Task: estimate the PBEsol+DMFT result for BaTiN2 in P4/nmm.
Answer: maximum long-time d-shell magnetic moment in the paramagnetic phase 0.000 Bohr magnetons and max. instantaneous d moment 1.383 Bohr magnetons